r²SCAN with HSE06 band edges run on N2O3Zr3 in Cmcm, orthorhombic, nitrogen-on-oxygen antisite (NO), site 4c at 0 0.75 0.25, in the growth that favours it most (remark: further charges may be stable) finished: defect formation energy E^f for a mid-gap Fermi level = 0.48 eV